DFT results

NH₂O⁻ attack in aqueous solution that breaks the Si–Si bond of SiHF-Si on a (100)-type edge of a ten-atom silicon cage passivated with hydrogen, 3 further explicit waters, etchant at 1 mol/L, associative path by r²SCAN-D4/SMD//B3LYP-D4 (remark: this method missed its lab check; another path, with a much lower barrier, may be taken instead) => Gibbs energy barrier at 25 °C (largest rise from the reactants or any minimum reached first) 40.8 kJ/mol, log10 of the Eyring rate per bond in s⁻¹ (25 °C, 1 mol/L of etchant) 5.6
wet-etch step in which HF and H₃O⁺ in water jointly break the In-N bond of the InN cluster model InF₂(H₂O)-NHIn(OH)₂(H₂O), 3 further explicit waters, etchant at 1 mol/L, its parts already together, a path on which the metal first binds the new group by PBE0-D3(BJ)/SMD//B3LYP-D4 (remark: this method missed its lab check; the metal has fewer neighbors than in many solids, so may react far more easily than its film; the metal may hold too few waters; ωB97M-V's barriers on metals are below measured ones; forms with a further bridge, which can be much lower, were left out) => Gibbs energy barrier at 25 °C (largest rise from the reactants or any minimum reached first) 78.3 kJ/mol, log10 of the Eyring rate per bond in s⁻¹ (25 °C, 1 mol/L of preassociated etchant) -0.9
acidic hydrolysis of Ge(OH)₃-OSiH₃ (model cluster for the oxide of SiGe) at its Ge–O bond using H₃O⁺ in aqueous medium, 4 further explicit waters, etchant at 1 mol/L, associative path by PBE0-D3(BJ)/SMD//B3LYP-D4 (remark: this method missed its lab check; probably too high, as the hydronium must stay beside the bond) => Gibbs energy barrier at 25 °C (largest rise from the reactants or any minimum reached first) 52.0 kJ/mol, log10 of the Eyring rate per bond in s⁻¹ (25 °C, 1 mol/L of etchant) 3.7
wet-etch step in which H₃PO₄ in water breaks the Sc-O bond of the Sc₂O₃ cluster model Sc(OH)F(H₂O)-OSc(OH)₂(H₂O), 3 further explicit waters, etchant at 1 mol/L, an alternative to the lowest path found, a path on which the metal first binds the new group by r²SCAN-D4/SMD//B3LYP-D4 (remark: this method missed its lab check; the metal has fewer neighbors than in many solids, so may react far more easily than its film; the metal may hold too few waters; ωB97M-V's barriers on metals are below measured ones; forms with a further bridge, which can be much lower, were left out) => Gibbs energy barrier at 25 °C (largest rise from the reactants or any minimum reached first) 43.9 kJ/mol
aqueous cleavage of the Si-C bond of Si(OH)₃-CF₃ (a cluster model of a low-k film, as made or after a plasma) by F⁻, 3 further explicit waters, etchant at 1 mol/L, associative path by ωB97M-V/C-PCM//B3LYP-D4 (remark: this method missed its lab check) => Gibbs energy barrier at 25 °C (largest rise from the reactants or any minimum reached first) 61.4 kJ/mol, log10 of the Eyring rate per bond in s⁻¹ (25 °C, 1 mol/L of etchant) 2.0
the aqueous cleavage of the Si-O bond of Si(CF3)(OH)2-OSiH3 (a cluster model of a low-k film or a silane's monolayer) by HF, 3 further explicit waters, etchant at 1 mol/L, an alternative to the lowest path found, associative path by ωB97M-V/SMD//B3LYP-D4 (remark: this method missed its lab check) => Gibbs energy barrier at 25 °C (largest rise from the reactants or any minimum reached first) 29.2 kJ/mol
neutral Si–O bond hydrolysis in SiH₂(GeH₃)–OH (SiGe cluster model) in water, 3 further explicit waters, in pure water, associative path by ωB97M-V/C-PCM//B3LYP-D4 (remark: this method missed its lab check) => Gibbs energy barrier at 25 °C (largest rise from the reactants or any minimum reached first) 97.3 kJ/mol, log10 of the Eyring rate per bond in s⁻¹ (25 °C, in pure water) -4.3
wet-etch step in which H₃PO₄ and H₃O⁺ in water jointly break the Si-O bond of the SiO₂ cluster model Si(OH)₃-OSiH₃, 3 further explicit waters, etchant at 1 mol/L, its parts already together, an alternative to the lowest path found, associative path by PBE0-D3(BJ)/SMD//B3LYP-D4 (remark: this method missed its lab check) => Gibbs energy barrier at 25 °C (largest rise from the reactants or any minimum reached first) 78.3 kJ/mol